Simulation summary

- Sr$_2$RuRhSi$_2$ in P$\bar{4}$m2, no. 115: GGA-PBEsol average DOS within approximately ±0.2 eV of the Fermi level 0.572 states/eV per atom, Hill shear modulus 32.05 GPa, isotropic Young's modulus in the Voigt–Reuss–Hill (VRH) scheme 74.63 GPa, C$_{11}$ 163.4 GPa, C$_{12}$ 53.05 GPa, C$_{13}$ 22.00 GPa
- RhZn$_2$In in I$\bar{4}$m2, no. 119: MACE-MPA-0 (machine-learned potential) bulk modulus 113 GPa
- AgInGeO$_4$ in I$\bar{4}$, no. 82: GGA-PBEsol (remark: without LO-TO splitting) highest-frequency Γ mode without LO–TO splitting 756 cm⁻¹
- CdZn3STe3 in Amm2: HISS average electron effective mass 0.17 m0